## Hg0.125Zn0.8125Mg0.0625Te/In0.1875Al0.6875Ga0.125Sb on GaSb(110)
HSE06 with spin–orbit coupling results
hole barrier from the first layer into the second: -0.515 eV
theoretical first layer's gap: 1.62 eV
theoretical second layer's gap: 1.14 eV